{"compound": "cotunnite-type strontium chloride", "space_group": "Pnma", "system": "temperature: 300", "method": "Boltzmann equation in r²SCAN+rVV10", "mean lattice thermal conductivity at 300 K by the Boltzmann equation in r2SCAN [W/(m K)]": 0.98, "experiment": "SrCl2 (Fm-3m): thermal conductivity 2.2074 W/(m K) (ceramic, 299.01 K, 99% dense, hot pressed with 3 vol% TiO2, corrected for radiation and TiO2, radial heat flow)"}
{"compound": "RaHBr", "space_group": "Pnma", "method": "HSE", "calculated least direct gap [eV]": 4.67}